Compound	Space group	Case	Theory	Result
MnBe2	P63/mmc	(10-11) surface, ending in half a plane of Be over 2 Be	DFT (r2SCAN)	local moment on the manganese atoms nearest the surface 3.81 μB
Nb2IrS6	C2/m	-	r2SCAN+rVV10	calculated energy band gap of an isolated layer 0.00 eV